DFT results

Task: estimate the GGA-PBEsol result for tetragonal Hg4SSe2Te (P-4m2) (at the lattice parameters of Cd4SSe2Te).
Answer: mean nearest-neighbor separation 2.628 Å and mean bond length between the Hg site and its 4 nearest neighbours 2.654 Å